DFT results

compound & system & functional & remark & isotropic ¹³⁹La hyperfine coupling a [MHz] & axial ¹³⁹La hyperfine coupling b (A∥ = a + 2b) [MHz] \\
\hline
A-type lanthana & yttrium–vacancy complex (Y_La–V_O), charge -1, spin 1/2, on the O site with 6 La at a mean 2.73 Å, about C1 symmetry, nucleus: La with 7 O at 2.31 to 2.77 Å, 3.96 Å from the atom with the most spin & PBEsol on HSE06 geometries & this charge is never the stable one; the defect's images may have set the spin's place; the isotropic part lacks core polarization & 13.4 & 0.35 \\